DFT results

hydroxylated α-cristobalite SiO2(101) (single silanols, 4.9 OH/nm²), band of the antisymmetric C-H stretch of CH3 bonded to N (the lower in wavenumber of 2 such; 6 modes per cell) at the reacting site after the step Hf-O-H* + Hf(NMe2)4 → Hf-O-Hf(NMe2)3* + HNMe2 (earlier: HfCl4 binds at O-H and loses Cl as HCl, then H2O replaces the grafted group's Cl with OH, releasing HCl (three times)), 1.6 nm² cell
functional: r2SCAN+rVV10
remark: such values missed their lab check in r2SCAN+rVV10; the product may have lower forms
intensity-weighted mean harmonic frequency: 2978 cm-1
Morse-corrected vibrational frequency: 2848 cm-1
harmonic frequency of the deuterated isotopologue (D replacing H): 2205 cm-1